Q: What does HSE06 give for Os on Hf's site in monoclinic HfO2 (space group P21/c) (charge -1, spin 1/2, about C1 symmetry, nucleus: O with 3 Hf at 2.12 to 2.26 Å and 1 Os at 2.18 Å, 2.18 Å from the atom with the most spin)?
A: The oxygen-17 hyperfine interaction tensor eigenvalue closest to zero is -5.15 MHz, the intermediate-magnitude principal value of the ¹⁷O hyperfine tensor is -6.11 MHz, the largest-magnitude principal value of the ¹⁷O hyperfine tensor is -16.4 MHz and the core-polarization contribution to the ¹⁷O isotropic hyperfine coupling constant is 1.64 MHz.

Task: estimate the RPBE//r²SCAN+rVV10 result for the reaction O-Ta(NMe2)4* → O-Ta(NMe2)2(NMeCH2)* + HNMe2 (hydrogen transfer between ligands; following O-H* + Ta(NMe2)5 → O-Ta(NMe2)4* + HNMe2; the grafted Ta is bonded to one O of the surface) on hydroxylated α-cristobalite SiO$_2$(101) (single silanols, 4.9 OH/nm²) (1.63 nm² surface cell) (remark: not checked against measurements).
Answer: reaction energy ΔE with the products at infinite separation 0.25 eV, reaction energy to the infinitely separated products, at the most favorable site found -0.03 eV, reaction energy to the adsorbed products, before desorption 0.66 eV and ΔE for desorption of the volatile product -0.41 eV